Calculated properties

Q: What does HSE06 on r2SCAN geometries give for a Ga atom (bonded to 5 O; 2.48 Å from the defect) at interstitial H (charge -1; as a hydroxyl; nearest metals Ga at 2.5 Å, Ga at 2.5 Å, Ga at 2.7 Å, Ga at 2.9 Å and Ga at 3.1 Å) in a-Ga$_{2}$O$_{3}$ (remark: such values missed their lab check; a learned potential made the glass; metals trap two of the electrons)?
A: The NQCC C_Q for Ga-71 is -6.2 MHz.

Q: What does HSE06 on r2SCAN geometries give for a Ga atom (bonded to 4 O; 2.78 Å from the defect) at interstitial H (charge -1; as a hydroxyl; nearest metals Ga at 2.6 Å, Ga at 2.6 Å, Ga at 2.8 Å, Ga at 3.4 Å and Zn at 3.4 Å) in In-Ga-Zn oxide (amorphous, 2:3:1 metal atomic ratio) (remark: such values missed their lab check; a learned potential made the glass; it may ionize in a larger cell; metals trap two of the electrons, and in HSE06 such forms are almost never as stable as charge +1)?
A: The NQCC C_Q for Ga-71 is 15.5 MHz.

Task: estimate the DFT-r2SCAN result for a Ga atom (bonded to 4 O; 3.20 Å from the defect) at interstitial H (charge -1; as a hydroxyl; nearest metals Ga at 2.6 Å, Ga at 2.6 Å, Ga at 2.8 Å, Ga at 2.8 Å and In at 3.0 Å) in amorphous In-Ga oxide (In:Ga = 1:5) (remark: such values missed their lab check; a learned potential made the glass; the structure isn't a minimum in HSE06; metals trap two of the electrons, and in HSE06 such forms are almost never as stable as charge +1; includes a lasting rearrangement of the glass).
Answer: NQCC C_Q for Ga-71 -16.7 MHz and η (EFG) 0.24

Q: What does DFT-r2SCAN give for a Ga atom (neighbours O at 1.83, 1.87 and 1.89 Å; H at 1.56 Å; nearest metal Ga at 3.01 Å; 1.56 Å from the defect) at an O vacancy with one H 3.9 Å away (charge +1; as H on metal; the missing O was bonded to 3 Ga; the metals nearest to the vacant site are Ga at 1.8 Å, Ga at 2.1 Å, Ga at 2.4 Å, Ga at 2.9 Å and Ga at 3.2 Å) in a-Ga-Zn-O (cation ratio Ga:Zn = 5:1) (remark: such values missed their lab check; a learned potential made the glass; the sign means little, as η is near 1)?
A: The NQCC C_Q for Ga-71 is -22.7 MHz and the η (EFG) is 0.94.

Q: What does DFT-r2SCAN give for a Ga atom (bonded to 4 O; 2.80 Å from the defect) at interstitial H (charge -1; as a hydroxyl; nearest metals Ga at 2.5 Å, Ga at 2.6 Å, In at 2.8 Å, Ga at 2.8 Å and Ga at 3.6 Å) in In-Ga-Zn oxide (amorphous, 1:4:1 metal atomic ratio) (remark: such values missed their lab check; a learned potential made the glass; metals trap two of the electrons, and in HSE06 such forms are almost never as stable as charge +1)?
A: The NQCC C_Q for Ga-71 is 14.0 MHz and the η (EFG) is 0.19.

Task: estimate the LAK on r2SCAN geometries result for a Ga atom (bonded to 4 O at 1.85 to 1.86 Å) in a-In-Ga-O (cation ratio In:Ga = 1:2) (quenched structure 6, no defects) (remark: such values missed their lab check; a learned potential made the glass; the sign means little, as η is near 1).
Answer: NQCC C_Q for Ga-71 -12.1 MHz

Q: What does LAK on r2SCAN geometries give for a Ga atom (bonded to 4 O at 1.82 to 1.88 Å) in a-Ga-Zn-O (cation ratio Ga:Zn = 2:1) (quenched structure 5, no defects) (remark: such values missed their lab check; a learned potential made the glass)?
A: The NQCC C_Q for Ga-71 is -23.3 MHz.

Q: What does DFT-r2SCAN give for a Ga atom (bonded to 4 O; 3.16 Å from the defect) at an O vacancy with one H 2.9 Å away (charge -1; as H on metal; the missing O was bonded to 1 In, 1 Ga and 2 Zn; the metals nearest to the vacant site are Ga at 1.7 Å, In at 1.9 Å, Zn at 2.2 Å, Zn at 2.3 Å and In at 3.6 Å) in In-Ga-Zn oxide (amorphous, 3:2:1 metal atomic ratio) (remark: such values missed their lab check; a learned potential made the glass; it may ionize in a larger cell; metals trap two of the electrons, and in HSE06 such forms are almost never as stable as charge +1)?
A: The NQCC C_Q for Ga-71 is 8.3 MHz and the η (EFG) is 0.61.

Q: What does HSE06 on r2SCAN geometries give for a Ga atom (bonded to 4 O; 2.99 Å from the defect) at interstitial H (charge -1; as a hydroxyl; nearest metals Zn at 2.4 Å, Zn at 2.4 Å, Ga at 2.8 Å, In at 2.9 Å and Ga at 3.0 Å) in In-Ga-Zn oxide (amorphous, 2:1:1 metal atomic ratio) (remark: such values missed their lab check; a learned potential made the glass; it may ionize in a larger cell; metals trap two of the electrons, and in HSE06 such forms are almost never as stable as charge +1)?
A: The NQCC C_Q for Ga-71 is 22.8 MHz.